Relaxed structures from a DFT study of interstitial N at the perfect basal screw dislocation in GaN (P63mc)

They can include metastable forms and reference structures, such as a clean host or a free molecule. Learned potentials proposed many of the starting structures, and made any amorphous part.

The defect in the dipole's cell (Ga288N289, charge -3), relaxed in r2SCAN:
577
Lattice="16.6421 -15.5336 1.5917 16.5744 15.5336 -1.592 0 0 12.7345" pbc="T T T"
N 23.27 7.444 -0.707
Ga 10.364 8.082 -0.605
N 21.427 4.894 -0.474
N 12.209 7.45 -0.455
Ga 21.434 8.089 -0.538
N 21.434 10.043 -0.493
Ga 12.217 5.501 -0.419
Ga 17.741 5.508 -0.367
N 17.737 7.459 -0.42
Ga 15.896 8.093 -0.391
N 15.897 10.042 -0.36
Ga 12.207 10.67 -0.425
Ga 17.735 10.682 -0.373
N 15.904 4.868 -0.338
N 17.734 12.632 -0.276
N 12.207 2.264 -0.21
N 17.73 2.278 -0.233
Ga 15.895 2.916 -0.202
Ga 15.895 13.27 -0.214
N 29.841 -0.319 0.046
Ga 17.76 0.328 -0.015
Ga 31.647 0.33 0.016
N 15.929 -0.315 0.063
Ga 12.238 0.318 0.146
Ga 15.926 -2.266 0.244
Ga 26.268 0.34 0.216
N 3.866 2.276 0.235
Ga 21.497 -2.257 0.298
Ga 29.76 2.919 0.313
N 12.241 -2.92 0.363
N 10.432 -0.325 0.358
Ga 10.41 -2.267 0.518
N 26.078 2.286 0.5
Ga 23.299 -4.859 0.626
N 23.29 -2.93 0.6
N 24.552 -0.376 0.578
Ga 7.611 2.901 0.569
N 7.612 4.853 0.62
N 10.401 -5.499 0.65
Ga 26.051 5.474 0.666
Ga 6.699 -4.848 0.933
Ga 24.225 2.851 0.934
N 24.216 4.828 0.924
Ga 24.203 8.083 0.867
N 27.016 -5.505 0.988
N 6.687 -2.895 0.966
Ga 9.443 5.488 0.973
N 9.433 7.44 0.975
Ga 20.503 5.512 1.127
N 20.499 7.461 1.067
Ga 13.131 8.087 1.149
Ga 20.503 10.679 1.118
Ga 4.854 -2.27 1.195
N 9.396 2.247 1.236
N 20.487 2.278 1.23
N 13.146 4.86 1.193
N 18.664 4.871 1.226
Ga 14.98 5.503 1.244
N 14.975 7.454 1.199
Ga 18.661 8.095 1.167
N 13.134 10.034 1.172
N 18.661 10.044 1.206
Ga 14.969 10.678 1.238
N 28.87 -2.924 1.325
Ga 27.037 -2.256 1.261
Ga 6.647 0.354 1.332
Ga 18.656 2.917 1.336
Ga 18.659 13.268 1.324
N 4.84 -0.321 1.426
N 14.971 2.272 1.405
Ga 13.135 2.912 1.37
N 14.974 12.625 1.362
Ga 20.537 0.329 1.479
N 18.695 -0.312 1.58
N 32.556 -0.317 1.59
Ga 1.162 0.33 1.556
Ga 14.998 0.322 1.641
N 13.176 -0.322 1.748
Ga 28.923 0.323 1.687
N 15.024 -13.253 1.808
Ga 18.685 -12.612 1.797
Ga 18.694 -2.264 1.814
N 27.168 -0.357 1.751
N 18.694 -10.663 1.936
N 15.002 -2.91 1.855
N 20.518 -2.911 1.887
Ga 13.166 -2.272 1.924
Ga 9.445 0.318 1.943
N 28.846 2.277 1.905
Ga 4.799 2.924 1.865
N 13.18 -10.665 2.042
Ga 15.015 -10.028 1.962
Ga 20.533 -10.027 2.009
N 15.007 -8.078 2.001
Ga 18.691 -7.441 2.001
N 18.688 -5.493 1.961
Ga 15.004 -4.859 1.97
Ga 20.532 -4.86 2.014
N 24.442 -0.536 2.02
N 6.594 2.244 2.04
N 20.526 -8.083 2.082
Ga 13.165 -7.449 2.077
N 13.168 -5.5 2.067
Ga 26.994 2.879 2.102
N 9.464 -8.098 2.248
N 9.461 -2.908 2.154
N 26.991 4.842 2.231
Ga 6.662 5.484 2.203
Ga 24.234 -7.46 2.301
N 24.243 -5.513 2.258
Ga 9.47 -4.857 2.254
Ga 24.25 -2.425 2.265
N 7.632 -5.495 2.501
Ga 7.639 -2.255 2.545
Ga 23.279 5.478 2.523
N 23.268 7.438 2.474
Ga 26.09 -4.896 2.587
N 23.222 2.212 2.586
N 10.388 4.85 2.604
Ga 10.364 8.073 2.592
Ga 21.434 8.089 2.645
N 21.431 4.864 2.709
N 12.21 7.446 2.732
N 21.434 10.041 2.69
N 26.085 -2.972 2.77
N 3.919 -2.903 2.788
N 7.693 -0.315 2.764
Ga 10.376 2.905 2.824
Ga 21.417 2.91 2.795
N 15.902 4.866 2.846
Ga 12.218 5.497 2.766
Ga 17.739 5.506 2.816
N 17.736 7.457 2.763
Ga 15.895 8.092 2.792
N 15.897 10.042 2.824
Ga 12.201 10.667 2.764
Ga 17.735 10.681 2.81
N 17.728 2.274 2.948
N 17.732 12.631 2.908
Ga 29.776 -2.266 2.956
N 12.208 2.263 2.973
Ga 15.894 2.914 2.98
Ga 15.894 13.269 2.969
N 21.364 -0.351 3.136
N 2.085 -0.317 3.119
Ga 3.908 0.34 3.071
Ga 23.16 0.294 3.123
N 15.925 -0.317 3.242
Ga 17.756 0.323 3.16
Ga 31.628 0.326 3.213
N 29.82 -0.329 3.257
Ga 12.24 0.318 3.328
N 17.768 -13.257 3.373
Ga 15.937 -12.616 3.411
N 17.758 -2.905 3.42
Ga 15.924 -2.267 3.425
Ga 25.954 0.21 3.362
N 3.866 2.276 3.421
N 15.937 -10.665 3.542
Ga 17.773 -10.026 3.534
Ga 17.766 -4.855 3.541
N 12.242 -2.921 3.546
Ga 21.435 -2.297 3.488
N 10.433 -0.325 3.54
Ga 29.754 2.909 3.5
N 21.459 -10.66 3.605
N 17.767 -8.077 3.589
Ga 15.928 -7.443 3.59
N 15.927 -5.493 3.565
N 21.439 -5.521 3.636
Ga 12.246 -10.043 3.656
N 12.237 -8.089 3.677
Ga 21.452 -7.462 3.689
Ga 12.239 -4.868 3.663
Ga 10.411 -2.267 3.701
N 26.006 2.212 3.667
Ga 10.395 -7.458 3.824
N 10.401 -5.503 3.833
Ga 23.281 -4.911 3.83
N 23.228 -2.99 3.788
Ga 7.611 2.901 3.755
N 7.611 4.853 3.807
Ga 26.045 5.474 3.844
N 23.295 -8.098 3.874
Ga 24.201 8.082 4.047
Ga 6.699 -4.849 4.116
N 6.688 -2.895 4.149
Ga 24.2 2.869 4.113
N 24.207 4.834 4.101
N 27.014 -5.517 4.199
Ga 9.442 5.485 4.16
N 9.429 7.434 4.164
N 20.499 7.457 4.247
Ga 20.502 5.505 4.305
Ga 13.131 8.089 4.333
Ga 18.661 8.093 4.349
Ga 20.503 10.679 4.301
Ga 4.855 -2.271 4.378
Ga 27.015 -2.267 4.447
N 9.398 2.247 4.421
N 20.473 2.271 4.424
N 13.145 4.861 4.379
N 18.661 4.871 4.409
Ga 14.979 5.504 4.428
N 14.974 7.454 4.382
N 13.135 10.037 4.357
N 18.662 10.043 4.388
Ga 14.968 10.68 4.422
N 28.849 -2.921 4.515
Ga 6.648 0.354 4.516
Ga 18.647 2.919 4.52
N 14.968 12.629 4.544
Ga 18.66 13.269 4.506
N 4.842 -0.322 4.61
N 14.971 2.271 4.588
Ga 13.135 2.912 4.555
N 24.181 -0.361 4.692
Ga 1.157 0.33 4.741
Ga 20.462 0.323 4.704
N 18.643 -0.32 4.781
N 32.551 -0.319 4.777
Ga 14.997 0.321 4.824
N 13.175 -0.323 4.931
N 27.006 -0.35 4.927
Ga 28.815 0.31 4.854
N 15.019 -13.257 4.995
Ga 18.686 -12.613 4.983
N 15.002 -2.911 5.039
Ga 18.671 -2.269 5.006
Ga 4.8 2.926 5.05
N 18.694 -10.663 5.122
Ga 15.012 -10.032 5.146
N 18.679 -5.495 5.148
N 20.493 -2.917 5.089
Ga 13.166 -2.271 5.107
Ga 9.446 0.319 5.127
N 28.811 2.267 5.08
N 13.179 -10.673 5.229
Ga 20.532 -10.027 5.197
N 15.005 -8.081 5.185
Ga 18.688 -7.442 5.187
Ga 15.003 -4.86 5.154
Ga 20.521 -4.864 5.207
N 6.595 2.244 5.225
N 20.524 -8.082 5.273
Ga 13.162 -7.454 5.26
N 13.167 -5.503 5.25
N 9.461 -2.908 5.337
Ga 24.203 -2.24 5.338
Ga 26.958 2.854 5.253
N 9.462 -8.099 5.431
N 24.235 -5.519 5.448
Ga 9.47 -4.857 5.436
N 26.979 4.826 5.403
Ga 6.663 5.49 5.389
Ga 24.233 -7.462 5.493
N 7.632 -5.495 5.683
Ga 7.64 -2.255 5.729
Ga 23.272 5.489 5.702
N 23.267 7.446 5.655
Ga 26.056 -4.851 5.768
N 23.214 2.275 5.772
N 10.387 4.852 5.79
Ga 10.359 8.092 5.77
Ga 21.431 8.09 5.826
N 26.014 -2.906 5.946
N 7.694 -0.315 5.947
N 21.424 4.877 5.893
Ga 12.216 5.503 5.949
N 12.204 7.454 5.915
N 17.736 7.459 5.946
N 21.433 10.042 5.873
Ga 12.198 10.675 5.944
N 3.92 -2.903 5.97
Ga 10.376 2.907 6.01
Ga 21.403 2.925 5.981
N 15.901 4.868 6.029
Ga 17.738 5.508 5.999
Ga 15.895 8.094 5.975
N 15.898 10.043 6.006
Ga 17.736 10.682 5.993
Ga 29.771 -2.259 6.134
N 17.723 2.278 6.137
N 17.733 12.632 6.089
Ga 15.896 13.272 6.148
Ga 23.193 0.333 6.15
N 12.208 2.264 6.158
Ga 15.89 2.917 6.166
N 2.087 -0.317 6.299
N 21.378 -0.325 6.311
Ga 3.909 0.341 6.253
N 15.91 -0.317 6.433
N 29.776 -0.317 6.416
Ga 17.734 0.328 6.359
Ga 31.602 0.327 6.382
Ga 12.24 0.318 6.512
N 17.766 -13.256 6.558
Ga 15.934 -12.616 6.594
N 17.751 -2.906 6.615
Ga 15.918 -2.267 6.614
N 3.866 2.276 6.604
N 15.937 -10.666 6.726
Ga 17.773 -10.025 6.719
Ga 17.763 -4.854 6.729
N 12.243 -2.92 6.73
Ga 21.434 -2.271 6.67
N 10.434 -0.324 6.724
Ga 25.982 0.287 6.693
Ga 29.739 2.91 6.67
N 21.461 -10.658 6.791
Ga 12.236 -10.049 6.835
N 17.766 -8.076 6.776
Ga 15.926 -7.443 6.774
N 15.925 -5.494 6.751
N 21.448 -5.501 6.821
Ga 12.24 -4.866 6.846
N 12.233 -8.093 6.86
Ga 21.458 -7.446 6.875
N 23.248 -2.914 6.922
Ga 10.411 -2.267 6.884
N 26.01 2.254 6.868
Ga 7.612 2.904 6.939
Ga 10.394 -7.453 7.004
N 10.401 -5.5 7.015
Ga 23.286 -4.849 6.997
N 7.613 4.855 6.989
Ga 26.049 5.486 7.018
N 23.294 -8.092 7.064
Ga 24.202 8.088 7.229
Ga 6.699 -4.848 7.298
N 6.688 -2.895 7.332
Ga 24.196 2.913 7.287
N 24.21 4.867 7.281
Ga 9.44 5.497 7.341
N 9.425 7.451 7.343
N 27.005 -5.49 7.368
N 20.498 7.463 7.431
Ga 20.5 5.514 7.489
Ga 13.131 8.093 7.514
Ga 18.66 8.096 7.532
N 13.135 10.041 7.534
Ga 20.503 10.681 7.484
Ga 4.855 -2.27 7.561
Ga 27.018 -2.243 7.621
N 9.397 2.247 7.605
N 20.47 2.284 7.61
N 13.144 4.864 7.561
N 18.66 4.876 7.593
Ga 14.978 5.506 7.612
N 14.973 7.457 7.566
N 18.662 10.046 7.571
Ga 14.971 10.681 7.603
N 28.846 -2.91 7.693
N 24.256 -0.325 7.667
Ga 6.648 0.355 7.699
Ga 13.133 2.915 7.739
Ga 18.645 2.925 7.706
N 14.977 12.629 7.724
Ga 18.659 13.27 7.688
N 4.842 -0.321 7.792
N 14.969 2.274 7.775
N 32.547 -0.315 7.941
Ga 1.156 0.332 7.915
Ga 20.473 0.337 7.877
N 18.652 -0.314 7.963
Ga 14.992 0.324 8.014
N 13.172 -0.322 8.119
Ga 28.849 0.327 8.051
N 15.005 -13.256 8.173
Ga 18.687 -12.61 8.165
N 15 -2.91 8.227
Ga 18.68 -2.264 8.193
N 27.052 -0.331 8.17
Ga 4.801 2.928 8.231
N 18.697 -10.66 8.305
Ga 15.008 -10.031 8.327
N 18.687 -5.489 8.332
Ga 15.002 -4.859 8.339
N 20.508 -2.901 8.279
Ga 13.165 -2.27 8.293
Ga 9.446 0.319 8.311
N 28.822 2.281 8.267
N 13.174 -10.672 8.407
Ga 20.535 -10.019 8.38
N 15.004 -8.08 8.368
Ga 13.161 -7.451 8.44
Ga 18.692 -7.437 8.37
N 13.166 -5.501 8.433
Ga 20.531 -4.848 8.394
N 6.595 2.245 8.407
Ga 26.979 2.895 8.442
N 20.529 -8.072 8.458
N 9.461 -2.906 8.52
Ga 24.229 -2.217 8.514
N 9.464 -8.09 8.611
N 24.229 -5.48 8.626
Ga 9.47 -4.855 8.619
N 26.986 4.855 8.583
Ga 6.663 5.494 8.569
Ga 24.228 -7.432 8.675
N 23.267 7.459 8.839
N 7.632 -5.491 8.866
Ga 26.058 -4.835 8.946
Ga 7.639 -2.254 8.912
N 23.234 2.311 8.925
Ga 23.274 5.506 8.886
N 10.387 4.855 8.969
Ga 10.36 8.098 8.95
Ga 21.43 8.097 9.01
N 26.031 -2.888 9.118
N 7.693 -0.315 9.13
N 21.428 4.887 9.076
Ga 12.215 5.505 9.132
N 12.204 7.456 9.096
N 17.736 7.461 9.13
N 21.432 10.047 9.056
Ga 12.204 10.676 9.126
N 3.92 -2.901 9.152
Ga 23.252 0.369 9.183
Ga 10.375 2.909 9.192
Ga 21.411 2.937 9.159
N 15.902 4.869 9.213
Ga 17.738 5.511 9.184
Ga 15.896 8.095 9.159
N 15.899 10.044 9.189
Ga 17.737 10.683 9.176
Ga 29.783 -2.258 9.314
N 12.206 2.265 9.342
N 17.724 2.279 9.321
N 17.735 12.632 9.273
Ga 15.899 13.272 9.333
Ga 3.908 0.341 9.434
Ga 15.891 2.918 9.351
N 2.085 -0.315 9.477
N 21.434 -0.301 9.457
Ga 17.746 0.33 9.543
N 15.919 -0.315 9.619
N 29.822 -0.316 9.589
Ga 31.634 0.332 9.56
N 17.763 -13.255 9.737
Ga 12.238 0.319 9.698
Ga 15.931 -12.614 9.77
N 17.758 -2.902 9.8
Ga 15.923 -2.266 9.798
N 3.865 2.276 9.785
N 15.936 -10.664 9.906
Ga 17.772 -10.022 9.9
N 15.928 -5.491 9.934
Ga 17.767 -4.851 9.912
N 12.242 -2.919 9.914
Ga 21.475 -2.25 9.853
N 10.432 -0.324 9.909
Ga 26.041 0.334 9.893
Ga 29.754 2.923 9.854
N 21.463 -10.656 9.972
Ga 12.244 -10.037 10.016
N 12.236 -8.084 10.043
N 17.767 -8.073 9.958
Ga 15.928 -7.441 9.955
N 21.466 -5.484 10.006
Ga 12.24 -4.865 10.029
Ga 21.465 -7.431 10.059
N 23.292 -2.85 10.144
Ga 10.41 -2.267 10.069
N 26.044 2.297 10.054
Ga 7.611 2.903 10.12
N 23.297 -8.088 10.241
Ga 10.396 -7.447 10.187
N 10.401 -5.496 10.199
Ga 23.304 -4.794 10.191
N 7.612 4.855 10.17
Ga 26.055 5.501 10.202
Ga 24.201 8.087 10.418
N 27.009 -5.484 10.544
Ga 6.699 -4.847 10.483
N 6.687 -2.894 10.516
Ga 24.219 2.934 10.45
N 24.219 4.883 10.459
Ga 9.441 5.494 10.522
N 9.428 7.445 10.522
N 20.499 7.468 10.615
Ga 4.854 -2.27 10.745
N 24.302 -0.245 10.663
N 13.145 4.863 10.743
Ga 20.502 5.52 10.673
N 14.975 7.456 10.749
Ga 13.132 8.091 10.697
Ga 18.66 8.097 10.717
N 13.138 10.038 10.717
Ga 20.503 10.681 10.67
Ga 27.037 -2.25 10.793
N 9.396 2.248 10.787
N 20.483 2.287 10.787
N 18.664 4.876 10.776
Ga 14.979 5.505 10.796
N 18.661 10.047 10.756
Ga 14.973 10.68 10.787
N 28.864 -2.911 10.871
Ga 6.646 0.354 10.882
Ga 13.134 2.915 10.922
Ga 18.653 2.924 10.887
N 14.98 12.628 10.908
Ga 18.659 13.269 10.874
N 4.84 -0.321 10.975
Ga 20.513 0.337 11.041
N 14.97 2.274 10.958
N 18.685 -0.311 11.141
N 32.559 -0.315 11.127
Ga 1.164 0.332 11.1
Ga 14.996 0.324 11.198
Ga 28.923 0.336 11.218
Ga 18.685 -12.61 11.346
N 13.175 -0.321 11.302
N 27.145 -0.33 11.299
N 15.017 -13.252 11.356
N 15.001 -2.909 11.409
Ga 18.696 -2.263 11.373
Ga 4.799 2.926 11.414
N 18.696 -10.66 11.486
Ga 15.014 -10.026 11.51
N 18.693 -5.486 11.514
Ga 15.004 -4.857 11.522
N 20.526 -2.892 11.459
Ga 13.166 -2.27 11.476
Ga 9.444 0.319 11.494
N 28.842 2.288 11.45
N 13.178 -10.662 11.589
Ga 20.534 -10.02 11.559
N 15.006 -8.077 11.551
N 20.529 -8.074 11.634
Ga 13.164 -7.447 11.624
Ga 18.694 -7.435 11.552
N 13.167 -5.498 11.617
Ga 20.536 -4.843 11.572
N 6.594 2.245 11.589
Ga 27.003 2.926 11.632
N 9.46 -2.907 11.705
N 9.466 -8.079 11.795
Ga 24.233 -7.44 11.85
N 24.243 -5.492 11.8
Ga 9.47 -4.856 11.804
Ga 24.312 -2.082 11.846
N 26.992 4.872 11.769
Ga 6.663 5.489 11.75
N 7.631 -5.491 12.052
Ga 26.065 -4.835 12.128
Ga 7.639 -2.255 12.096
N 23.24 2.365 12.086
Ga 23.284 5.484 12.081
Ga 23.279 0.452 12.208
N 10.387 4.853 12.152
N 3.92 -2.902 12.338
N 26.078 -2.898 12.309
N 7.692 -0.315 12.314
Ga 21.409 2.949 12.341
Ga 10.375 2.907 12.374
Ga 29.785 -2.259 12.504
N 21.5 -0.296 12.634
Ga 3.908 0.34 12.62
N 2.085 -0.316 12.666
N 17.768 -13.255 12.921
Ga 15.937 -12.612 12.956
N 17.76 -2.902 12.976
N 15.937 -10.662 13.09
Ga 17.774 -10.023 13.083
N 17.768 -8.074 13.139
Ga 15.929 -7.441 13.139
N 15.929 -5.492 13.116
Ga 17.768 -4.851 13.093
N 21.461 -10.658 13.154
Ga 12.252 -10.03 13.204
N 12.24 -8.079 13.227
Ga 21.461 -7.449 13.238
N 21.459 -5.505 13.184
Ga 12.239 -4.866 13.214
N 23.298 -8.093 13.42
Ga 10.396 -7.452 13.376
